First-principles data

DFT (r2SCAN) gives an In atom (neighbours O at 2.07, 2.08, 2.09, 2.16 and 2.57 Å; nearest metal Zn at 3.03 Å; 3.21 Å from the defect) at interstitial H (charge +1; as a hydroxyl; nearest metals Ga at 2.3 Å, Ga at 2.5 Å, In at 3.2 Å, Ga at 3.4 Å and In at 3.5 Å) in amorphous InGaZnO4 (cooled at 270 K/ps) (remark: such values missed their lab check, which had only other elements; a learned potential made the glass; includes a lasting rearrangement of the glass) a quadrupole coupling constant C_Q of ¹¹⁵In of 318 MHz and an electric field gradient asymmetry parameter of 0.61.
LAK on r2SCAN geometries gives an In atom (neighbours O at 2.13, 2.19, 2.20 and 2.23 Å; H at 1.76 Å; nearest metal In at 3.26 Å; 1.76 Å from the defect) at an O vacancy holding one H (charge -1; as H on metal; the missing O was bonded to 3 In; nearest metals In at 2.1 Å, In at 2.4 Å, In at 2.5 Å, In at 3.2 Å and In at 3.6 Å) in amorphous In2O3 (remark: such values missed their lab check, which had only other elements; a learned potential made the glass; it may ionize in a larger cell; metals trap two of the electrons, and in HSE06 such forms are almost never as stable as charge +1; includes a lasting rearrangement of the glass) a quadrupole coupling constant C_Q of ¹¹⁵In of -226 MHz and an electric field gradient asymmetry parameter of 0.67.
LAK on r2SCAN geometries predicts that an In atom (bonded to 6 O; 2.74 Å from the defect) at an O vacancy holding two H (charge +2; as one H on metal and a hydroxyl; the missing O was bonded to 2 In, 1 Ga and 1 Zn; nearest metals In at 2.0 Å, In at 2.2 Å, Ga at 2.2 Å, Zn at 2.9 Å and Ga at 3.4 Å) in In-Ga-Zn oxide (amorphous, 3:1:2 metal atomic ratio) (remark: such values missed their lab check, which had only other elements; a learned potential made the glass) has a quadrupole coupling constant C_Q of ¹¹⁵In of 225 MHz.
HSE06 on r2SCAN geometries gives an In atom (bonded to 6 O and 1 H; to 6 O without the defect; 1.98 Å from the defect) at interstitial H (charge -1; as H on metal; nearest metals Zn at 1.6 Å, In at 2.0 Å, In at 2.4 Å, Zn at 2.8 Å and Ga at 3.7 Å) in In-Ga-Zn oxide (amorphous, 2:1:1 metal atomic ratio) (remark: such values missed their lab check, which had only other elements; a learned potential made the glass; usually not the lowest form at this charge; includes a lasting rearrangement of the glass) a quadrupole coupling constant C_Q of ¹¹⁵In of 152 MHz.